[r2SCAN molecular dynamics] hydroxylated monoclinic HfO2(-111), with 2.3 terminal OH, 2.3 bridging OH and 2.3 H2O per nm², recoil ejection of H from the surface, kick along the outward normal to the H atom, which has 1 H-O bond to the surface and is outermost, 1.31 nm² cell at 0 K (remark: not checked against measurements; from the kinematics of one elastic head-on hit from behind, so not a sputtering threshold): minimum He ion energy to give the threshold recoil = 9.03 eV, minimum Ne ion energy to give the threshold recoil = 32.0 eV, minimum Ar ion energy to give the threshold recoil = 60.5 eV, minimum Kr ion energy to give the threshold recoil = 124 eV, minimum Xe ion energy to give the threshold recoil = 192 eV, minimum electron energy to give the threshold recoil = 2.66 keV